Experimentally, CdFe2O4 (Fd-3m) has a band gap of 2.3 eV (n-type electrode). We ran PBEsol on CdFe2O4 (I41/amd) (+1% biaxial strain in the (001) plane) and found that its calculated band-gap energy is 0.00 eV.
When EuOs2Si2 (Fddd) is calculated with PBE+U, the calculated k-mesh bandgap (can be wider than the actual bandgap, values under 0.1 eV given as 0) is 0.00 eV.
We ran MACE-MPA-0 (machine-learned potential) on tetragonal Ca2ScTaO6 (I4/m) and found that its mean atomic volume is 12.7 Å3/atom.
When trigonal GaAl2AsSb2 (P3m1) is calculated with LDA, the harmonic average of the effective mass of holes over crystal directions is 0.128 m0, the G_VRH is 34.25 GPa, the isotropic Young's modulus in the Voigt–Reuss–Hill (VRH) scheme is 86.51 GPa, the elastic stiffness coefficient c11 is 112.5 GPa and the elastic stiffness coefficient c12 is 37.47 GPa.
We ran PBE+D3(BJ) on tetragonal In2PAs (P-4m2) and found that its mean atomic volume is 27.1 Å3/atom.
When trigonal Sc3AlIn2N6 (P31m) is calculated with r2SCAN, the effective mass of electrons is 0.25 m0.
When NiSi2 (Fm-3m) (-0.8% uniaxial strain along [001]) is calculated with GFN1-xTB (tight binding) (remark: without LO-TO splitting), the top zone-centre optical mode is 199 cm-1.
We ran PBEsol on orthorhombic Ga2Al3P4As (Imm2) (remark: doubtful) and found that its effective mass of electrons is 0.37 m0.